compound & symmetry & functional & result \\
\hline
RhLaGeO & P4/nmm & DFT-r2SCAN & electric field gradient V$_{zz}$ at La 3.54 ×10²¹ V/m²; (V$_{xx}$ − V$_{yy}$)/V$_{zz}$ at the La site 0.00; absolute value of eQV_zz/h at the lanthanum nucleus 17.6 MHz; frequency of the uppermost La NQR line 3.77 MHz; electric field gradient V$_{zz}$ at Rh 3.15 ×10²¹ V/m²; (V$_{xx}$ − V$_{yy}$)/V$_{zz}$ at the Rh site 0.00 \\
ZnAg$_{6}$Sr$_{2}$ & P$\bar{3}$m1 & DFT-r2SCAN & stiffness matrix element C$_{11}$ 76.8 GPa; stiffness matrix element C$_{12}$ 45.4 GPa; stiffness matrix element C$_{13}$ 52.9 GPa; stiffness matrix element C$_{33}$ 76.4 GPa; stiffness matrix element C$_{44}$ 20.6 GPa; stiffness matrix element C$_{14}$ 11.3 GPa \\
TlScPo$_{2}$ & R$\bar{3}$m & r2SCAN+rVV10 & calculated energy gap including spin-orbit interaction 0.00 eV \\
Ru$_{2}$CrNb$_{3}$ & Cmmm & DFT-r2SCAN & wavelength of the reflectance dip 400 nm; dip reflectance 56 % \\
UK$_{2}$As$_{2}$O$_{9}$ & Pmmn & DFT-r2SCAN & mean K Bader volume 21.0 Å3; mean U Bader volume 15.1 Å3; mean As Bader volume 8.5 Å3; mean O Bader volume 17.7 Å3 \\
ZrIn$_{3}$Sc$_{3}$Se$_{8}$ & R$\bar{3}$m & r2SCAN+rVV10 & interband transition threshold 1.20 eV; solar absorptance of an opaque sample 65 %; luminous transmittance of a 10 nm thick film 40 %; width of the hyperbolic region 0.00 eV; ⟨ε$_{2}$^inter⟩ (800–2500 nm) 0.82 \\
Re$_{2}$MnO$_{8}$ & C2/m & r2SCAN+U+rVV10 & absolute local spin moment on Mn including SOC 4.19 μB \\
Au$_{2}$CsF$_{7}$ & C2/c & DFT-HSE06 & calculated VBM–CBM gap 4.01 eV \\
Sn$_{3}$WV$_{12}$ & Pmmm & DFT-r2SCAN & N_3d(E$_{F}$) of V in states/(eV·V atom) 1.21; N_5d(E$_{F}$) of W in states/(eV·W atom) 0.32; N_5s(E$_{F}$) of Sn in states/(eV·Sn atom) 0.016; N_5p(E$_{F}$) of Sn in states/(eV·Sn atom) 0.12 \\
BaAg(SO4)2 & P-1 & DFT-r2SCAN & magnetization M 0.00 μB/atom \\
Sn$_{8}$InLa$_{2}$ & P4/mmm & DFT-r2SCAN & first-neighbor distance r(In–Sn) 3.24 Å; NN Sn–Sn separation 3.29 Å; first-neighbor distance r(La–Sn) 3.31 Å \\
FeCoYO$_{5}$ & P2$_{1}$/c & r2SCAN+U & rigidity modulus 85.1 GPa; modulus of elasticity 221 GPa; ν 0.30; density ρ 5.41 g/cm^3; bulk modulus 181 GPa; universal anisotropic index 0.27 \\
Ti$_{6}$FeS$_{12}$ & C2/m & DFT-r2SCAN & μ$_{0M}$ 0.080 T; spin polarization P at the Fermi energy -28 % \\
Y5AgZn2 & I4/mcm & DFT-r2SCAN & ρλ product along the least favorable axis 28.4 ×10⁻¹⁶ Ω m² \\
PdAcRbO$_{3}$ & C2/m & DFT-r2SCAN & electric field gradient V$_{zz}$ at Rb -4.33 ×10²¹ V/m²; (V$_{xx}$ − V$_{yy}$)/V$_{zz}$ at the Rb site 0.22; absolute value of eQV_zz/h at the rubidium nucleus 14.0 MHz; frequency of the uppermost Rb NQR line 7.05 MHz; electric field gradient V$_{zz}$ at Ac 13.0 ×10²¹ V/m²; (V$_{xx}$ − V$_{yy}$)/V$_{zz}$ at the Ac site 0.51 \\
In$_{3}$CsF$_{10}$ & Pmma & r2SCAN shifted to the HSE06 gap & long-wavelength refractive index 1.50; ε$_{inf}$ 2.25; refractive index n (λ = 589 nm) 1.51; Δn(λ → ∞) 0.012; Δn at 589 nm 0.013; constringence 76 \\
RbBrF$_{6}$ & R$\bar{3}$m & DFT-r2SCAN & Pugh ratio (K/G) 2.31; v$_{l}$ 2.86 km s⁻¹; shear-wave speed c$_{s}$ 1.50 km s⁻¹; Debye sound velocity v$_{D}$ 1.68 km s⁻¹; θ$_{Debye}$ 196 K; κ$_{min}$ 0.50 W/(m K) \\
PtPdBa$_{3}$ & C2/m & DFT-r2SCAN & N_5d(E$_{F}$) of Ba in states/(eV·Ba atom) 0.49; N_4d(E$_{F}$) of Pd in states/(eV·Pd atom) 0.10; N_5d(E$_{F}$) of Pt in states/(eV·Pt atom) 0.031 \\
CaCsICl$_{2}$ & P4/mmm & r2SCAN+rVV10 shifted to the HSE06 gap & direct absorption edge (α = 1 μm⁻¹) 6.03 eV; calculated E$_{onset}$ − E$_{g}$ 0.18 eV; direct absorption edge (α = 10 μm⁻¹) 6.30 eV; absorption coefficient at 589 nm from direct transitions 0.00 per μm; theoretical maximum power conversion efficiency of a 0.5 μm thick solar cell from direct absorption 0.0 % \\
C$_{14}$H$_{16}$CoN$_{6}$O$_{4}$S$_{2}$ & P$\bar{1}$ & r2SCAN+rVV10 & first-neighbor distance r(C–S) 1.63 Å; first-neighbor distance r(Co–N) 2.06 Å \\
Ta5Mn & P4/mmm & DFT-r2SCAN & formation energy from the elements 0.00 eV atom⁻¹ \\
ZnRh$_{2}$Sc$_{4}$ & R$\bar{3}$m & DFT-r2SCAN & interband contribution to ε$_{2}$ at 0.5 eV 48; interband contribution to ε$_{2}$ at 0.75 eV 35; interband contribution to ε$_{2}$ at 1 eV 25; interband contribution to ε$_{2}$ at 1.25 eV 24; interband contribution to ε$_{2}$ at 1.5 eV 20; interband contribution to ε$_{2}$ at 2 eV 12 \\
K2CoWO2(PO4)2 & P41212 & r2SCAN+U & n-type DOS effective mass 9.7 m0; effective density of states for electrons at T = 300 K 7.6e+20 per cm³; energy offset of the next same-spin conduction band 0.00 eV; m$_{h}$* (DOS) 16 m0; effective DOS N$_{v}$ (T = 300 K) 1.7e+21 per cm³; ΔE to next VB (same spin) 0.00 eV \\
FeV$_{3}$ & P4/mmm & DFT-r2SCAN & average spin moment m$_{s}$ per Fe site including the moments it induces 1.81 μB \\